Calculated properties

DFT (r2SCAN) gives the interstitially C-doped Σ3 (111)[1-10] symmetric tilt GB in bcc W (0 K tensile test normal to the grain boundary with no lateral cell relaxation, one C atom for every 0.17 nm² of boundary, 30-site bicrystal model measuring 4.5 Å in its narrowest direction with a boundary every 14 Å, original gauge length for strain taken as the clean bicrystal's length) (remark: not fully relaxed) a radius of the largest void, to the nearest nucleus (at 27% strain) of 2.7 Å and a largest lateral slip between neighbouring atoms (at 27% strain) of 2.1 Å.